Calculated properties

Calculations on Li₃Nb₂BiO₉ (space group P3̄m1) with DFT (PBEsol) yield a m_e* of 0.42 m_0.
With DFT (PBEsol), we obtain for Cd₆TeS₅ (space group P1) a CdTe–CdS mixing energy (P3121 endmembers as reference) of 22.15 meV atom⁻¹.
Calculations on NbVO₅ (space group Ama2) with HLE16 yield an average high-frequency dielectric constant of 3.659 and a polarization-averaged long-wavelength refractive index of 1.913.
Calculations on Mg₂CdZnS₄ (space group P4̄2m) with r2SCAN meta-GGA (remark: without LO-TO splitting) yield an ω_max(Γ) of 348 cm^-1.